CCSD(T)//ωB97X-D3(BJ) gives the gas-phase dissociative electron attachment e⁻ + IrF3(NH2) → IrF3 + NH2⁻ (remark: not checked against measurements) a thermochemical threshold energy at 0 K of 2.38 eV.